DFT results

Within HSE06+D3(BJ)//r2SCAN+rVV10, a 6-atom Al cluster on bare rutile TiO2(110) (lowest form found, unreacted with the surface) (remark: the same calculation in r2SCAN+rVV10 missed its lab check; a much lower form counts as reacted only by a slightly stretched bond; includes a change of depth between the clusters; rests on an intact structure that is metastable against reacting with the surface; the program warned about an electronic state; depends on the slab's thickness) is found to have an E_frag (4 + 2 atoms, fragments adsorbed) of -7.97 eV.